transition-state theory on r2SCAN-D4//PBE0-D3(BJ) predicts that the gas-phase reaction InMe3 + HF → InMe2F + CH4 (remark: not checked against measurements; the barrier from the reactants' complex may be much higher) has a log10 k_eff (s⁻¹) per molecule at 100 Pa co-reactant pressure and 200 °C of 5.3, a log10 k_eff (s⁻¹) per molecule at 100 Pa co-reactant pressure and 300 °C of 5.0 and a log10 k_eff (s⁻¹) per molecule at 100 Pa co-reactant pressure and 400 °C of 4.7.
transition-state theory on PBE0-D3(BJ) gives the gas-phase reaction Ge(OEt)4 + HF → GeF(OEt)3 + EtOH (remark: not checked against measurements; the barrier from the reactants' complex may be much higher) a log10 k_eff (s⁻¹) per molecule at 100 Pa co-reactant pressure and 200 °C of 0.1, a log10 k_eff (s⁻¹) per molecule at 100 Pa co-reactant pressure and 300 °C of 0.6 and a log10 k_eff (s⁻¹) per molecule at 100 Pa co-reactant pressure and 400 °C of 1.0.
transition-state theory on CCSD(T)//PBE0-D3(BJ) gives the gas-phase reaction SiHMe(OEt)2 + NH3 → SiH(NH2)(OEt)2 + CH4 (remark: not checked against measurements; the barrier from the reactants' complex may be much higher) a log10 k_eff (s⁻¹) per molecule at 100 Pa co-reactant pressure and 200 °C of -21.3, a log10 k_eff (s⁻¹) per molecule at 100 Pa co-reactant pressure and 300 °C of -17.3 and a log10 k_eff (s⁻¹) per molecule at 100 Pa co-reactant pressure and 400 °C of -14.5.
transition-state theory on ωB97M-V gives the gas-phase reaction AlMeCl2 + H2O → AlMeCl(OH) + HCl (remark: not checked against measurements; the saddle lies below the separated products; the reactants first form a complex; the barrier from the reactants' complex may be much higher) a log10 k_eff (s⁻¹) per molecule at 100 Pa co-reactant pressure and 200 °C of 3.3, a log10 k_eff (s⁻¹) per molecule at 100 Pa co-reactant pressure and 300 °C of 3.2 and a log10 k_eff (s⁻¹) per molecule at 100 Pa co-reactant pressure and 400 °C of 3.1.
transition-state theory on r2SCAN-D4//PBE0-D3(BJ) predicts that the gas-phase reaction NiI2 + NH3 → NiI(NH2) + HI (remark: not checked against measurements; the saddle lies below the separated products; the barrier from the reactants' complex may be much higher) has a log10 k_eff (s⁻¹) per molecule at 100 Pa co-reactant pressure and 200 °C of -5.1, a log10 k_eff (s⁻¹) per molecule at 100 Pa co-reactant pressure and 300 °C of -3.4 and a log10 k_eff (s⁻¹) per molecule at 100 Pa co-reactant pressure and 400 °C of -2.1.
transition-state theory on ωB97M(2)//PBE0-D3(BJ) gives the gas-phase reaction AlI3 + H2O → AlI2(OH) + HI (remark: not checked against measurements; the saddle lies below the separated products; the reactants first form a complex; the barrier from the reactants' complex may be much higher) a log10 k_eff (s⁻¹) per molecule at 100 Pa co-reactant pressure and 200 °C of 3.4, a log10 k_eff (s⁻¹) per molecule at 100 Pa co-reactant pressure and 300 °C of 3.4 and a log10 k_eff (s⁻¹) per molecule at 100 Pa co-reactant pressure and 400 °C of 3.4.
transition-state theory on ωB97M-V//PBE0-D3(BJ) predicts that the gas-phase reaction WO2F2 + NH3 → WO2F(NH2) + HF (remark: not checked against measurements; the barrier from the reactants' complex may be much higher) has a log10 k_eff (s⁻¹) per molecule at 100 Pa co-reactant pressure and 200 °C of -1.2, a log10 k_eff (s⁻¹) per molecule at 100 Pa co-reactant pressure and 300 °C of -0.5 and a log10 k_eff (s⁻¹) per molecule at 100 Pa co-reactant pressure and 400 °C of 0.0.
transition-state theory on PBE0-D3(BJ) predicts that the gas-phase reaction SnMe(NMe2)3 + NH3 → SnMe(NH2)(NMe2)2 + HNMe2 (remark: not checked against measurements; the barrier from the reactants' complex may be much higher) has a log10 k_eff (s⁻¹) per molecule at 100 Pa co-reactant pressure and 200 °C of -2.4, a log10 k_eff (s⁻¹) per molecule at 100 Pa co-reactant pressure and 300 °C of -1.5 and a log10 k_eff (s⁻¹) per molecule at 100 Pa co-reactant pressure and 400 °C of -0.9.
transition-state theory on CCSD(T)//PBE0-D3(BJ) gives the gas-phase reaction Te(NMe2)2 + NH3 → Te(NH2)(NMe2) + HNMe2 (remark: not checked against measurements; the barrier from the reactants' complex may be much higher) a log10 k_eff (s⁻¹) per molecule at 100 Pa co-reactant pressure and 200 °C of -6.5, a log10 k_eff (s⁻¹) per molecule at 100 Pa co-reactant pressure and 300 °C of -4.9 and a log10 k_eff (s⁻¹) per molecule at 100 Pa co-reactant pressure and 400 °C of -3.8.
transition-state theory on CCSD(T)//PBE0-D3(BJ) predicts that the gas-phase reaction MoO2Br2 + SiH4 → MoO2HBr + SiH3Br (remark: not checked against measurements) has a log10 k_eff (s⁻¹) per molecule at 100 Pa co-reactant pressure and 200 °C of -9.2, a log10 k_eff (s⁻¹) per molecule at 100 Pa co-reactant pressure and 300 °C of -7.1 and a log10 k_eff (s⁻¹) per molecule at 100 Pa co-reactant pressure and 400 °C of -5.6.
transition-state theory on ωB97M-V//PBE0-D3(BJ) gives the gas-phase reaction Sb(NMe2)3 + NH3 → Sb(NH2)(NMe2)2 + HNMe2 (remark: not checked against measurements; the barrier from the reactants' complex may be much higher) a log10 k_eff (s⁻¹) per molecule at 100 Pa co-reactant pressure and 200 °C of -6.6, a log10 k_eff (s⁻¹) per molecule at 100 Pa co-reactant pressure and 300 °C of -5.0 and a log10 k_eff (s⁻¹) per molecule at 100 Pa co-reactant pressure and 400 °C of -3.9.
transition-state theory on PBE0-D3(BJ) predicts that the gas-phase reaction Rh(C5Me5)(cod) + H2 → RhH(cod) + C5Me5H (cod: 1,5-cyclooctadiene) (remark: not checked against measurements; the saddle lies below the separated products; oxidative addition wasn't searched) has a log10 k_eff (s⁻¹) per molecule at 100 Pa co-reactant pressure and 200 °C of -14.3, a log10 k_eff (s⁻¹) per molecule at 100 Pa co-reactant pressure and 300 °C of -11.2 and a log10 k_eff (s⁻¹) per molecule at 100 Pa co-reactant pressure and 400 °C of -9.1.
transition-state theory on CCSD(T)//PBE0-D3(BJ) gives the gas-phase reaction SiH2(NHtBu)2 + NH3 → SiH2(NH2)(NHtBu) + tBuNH2 (remark: not checked against measurements; the barrier from the reactants' complex may be much higher) a log10 k_eff (s⁻¹) per molecule at 100 Pa co-reactant pressure and 200 °C of -11.3, a log10 k_eff (s⁻¹) per molecule at 100 Pa co-reactant pressure and 300 °C of -9.0 and a log10 k_eff (s⁻¹) per molecule at 100 Pa co-reactant pressure and 400 °C of -7.4.
transition-state theory on r2SCAN-D4//PBE0-D3(BJ) predicts that the gas-phase reaction PdCp(allyl) + HF → PdCpF + propene (remark: not checked against measurements; the saddle lies below the separated products; a ground state's spin is unsure; the products need a change of spin; the barrier from the reactants' complex may be much higher) has a log10 k_eff (s⁻¹) per molecule at 100 Pa co-reactant pressure and 200 °C of -3.6, a log10 k_eff (s⁻¹) per molecule at 100 Pa co-reactant pressure and 300 °C of -2.4 and a log10 k_eff (s⁻¹) per molecule at 100 Pa co-reactant pressure and 400 °C of -1.6.
transition-state theory on ωB97M-V//PBE0-D3(BJ) predicts that the gas-phase reaction Rh(iPr-amd)3 + NH3 → Rh(NH2)(iPr-amd)2 + HiPr-amd (iPr-amd: N,N'-diisopropylacetamidinato) (remark: not checked against measurements; the saddle lies below the separated products; the barrier from the reactants' complex may be much higher) has a log10 k_eff (s⁻¹) per molecule at 100 Pa co-reactant pressure and 200 °C of -4.6, a log10 k_eff (s⁻¹) per molecule at 100 Pa co-reactant pressure and 300 °C of -1.8 and a log10 k_eff (s⁻¹) per molecule at 100 Pa co-reactant pressure and 400 °C of 0.1.
transition-state theory on ωB97M-V//PBE0-D3(BJ) predicts that the gas-phase reaction MoO2Cl2 + H2 → MoO2HCl + HCl (remark: not checked against measurements) has a log10 k_eff (s⁻¹) per molecule at 100 Pa co-reactant pressure and 200 °C of -12.0, a log10 k_eff (s⁻¹) per molecule at 100 Pa co-reactant pressure and 300 °C of -9.2 and a log10 k_eff (s⁻¹) per molecule at 100 Pa co-reactant pressure and 400 °C of -7.2.
transition-state theory on ωB97M-V//PBE0-D3(BJ) gives the gas-phase reaction Si(NEtMe)4 + NH3 → Si(NH2)(NEtMe)3 + HNEtMe (remark: not checked against measurements; the barrier from the reactants' complex may be much higher) a log10 k_eff (s⁻¹) per molecule at 100 Pa co-reactant pressure and 200 °C of -17.7, a log10 k_eff (s⁻¹) per molecule at 100 Pa co-reactant pressure and 300 °C of -14.4 and a log10 k_eff (s⁻¹) per molecule at 100 Pa co-reactant pressure and 400 °C of -12.0.
transition-state theory on CCSD(T)//PBE0-D3(BJ) gives the gas-phase reaction AlEt3 + H2O → AlEt2(OH) + C2H6 (remark: not checked against measurements; the reactants first form a complex; the barrier from the reactants' complex may be much higher) a log10 k_eff (s⁻¹) per molecule at 100 Pa co-reactant pressure and 200 °C of 3.3, a log10 k_eff (s⁻¹) per molecule at 100 Pa co-reactant pressure and 300 °C of 3.1 and a log10 k_eff (s⁻¹) per molecule at 100 Pa co-reactant pressure and 400 °C of 3.1.
transition-state theory on ωB97M(2)//PBE0-D3(BJ) gives the gas-phase reaction Rh(MeCp)(cod) + H2 → RhH(cod) + MeCpH (cod: 1,5-cyclooctadiene) (remark: not checked against measurements; the saddle lies below the separated products; far from the other functionals; oxidative addition wasn't searched) a log10 k_eff (s⁻¹) per molecule at 100 Pa co-reactant pressure and 200 °C of -16.0, a log10 k_eff (s⁻¹) per molecule at 100 Pa co-reactant pressure and 300 °C of -11.9 and a log10 k_eff (s⁻¹) per molecule at 100 Pa co-reactant pressure and 400 °C of -9.5.
transition-state theory on r2SCAN-D4//PBE0-D3(BJ) predicts that the gas-phase reaction BEt3 + HF → BEt2F + C2H6 (remark: not checked against measurements; the barrier from the reactants' complex may be much higher) has a log10 k_eff (s⁻¹) per molecule at 100 Pa co-reactant pressure and 200 °C of -3.7, a log10 k_eff (s⁻¹) per molecule at 100 Pa co-reactant pressure and 300 °C of -2.5 and a log10 k_eff (s⁻¹) per molecule at 100 Pa co-reactant pressure and 400 °C of -1.7.
transition-state theory on ωB97M(2)//PBE0-D3(BJ) gives the gas-phase reaction SiHMe3 + NH3 → SiHMe2(NH2) + CH4 (remark: not checked against measurements; the barrier from the reactants' complex may be much higher) a log10 k_eff (s⁻¹) per molecule at 100 Pa co-reactant pressure and 200 °C of -20.9, a log10 k_eff (s⁻¹) per molecule at 100 Pa co-reactant pressure and 300 °C of -16.8 and a log10 k_eff (s⁻¹) per molecule at 100 Pa co-reactant pressure and 400 °C of -13.9.
transition-state theory on ωB97M(2)//PBE0-D3(BJ) gives the gas-phase reaction HfH4 + H2S → HfH3(SH) + H2 (remark: not checked against measurements; the reactants first form a complex; the barrier from the reactants' complex may be much higher) a log10 k_eff (s⁻¹) per molecule at 100 Pa co-reactant pressure and 200 °C of 6.8, a log10 k_eff (s⁻¹) per molecule at 100 Pa co-reactant pressure and 300 °C of 6.4 and a log10 k_eff (s⁻¹) per molecule at 100 Pa co-reactant pressure and 400 °C of 6.1.
transition-state theory on ωB97M(2)//ωB97M-V predicts that the gas-phase reaction InI3 + HF → InFI2 + HI (remark: not checked against measurements; the saddle lies below the separated products; the barrier from the reactants' complex may be much higher) has a log10 k_eff (s⁻¹) per molecule at 100 Pa co-reactant pressure and 200 °C of -2.1, a log10 k_eff (s⁻¹) per molecule at 100 Pa co-reactant pressure and 300 °C of -1.2 and a log10 k_eff (s⁻¹) per molecule at 100 Pa co-reactant pressure and 400 °C of -0.5.
transition-state theory on ωB97M(2)//ωB97M-V gives the gas-phase reaction GaI3 + NH3 → GaI2(NH2) + HI (remark: not checked against measurements; the saddle lies below the separated products; the barrier from the reactants' complex may be much higher) a log10 k_eff (s⁻¹) per molecule at 100 Pa co-reactant pressure and 200 °C of -4.9, a log10 k_eff (s⁻¹) per molecule at 100 Pa co-reactant pressure and 300 °C of -3.5 and a log10 k_eff (s⁻¹) per molecule at 100 Pa co-reactant pressure and 400 °C of -2.5.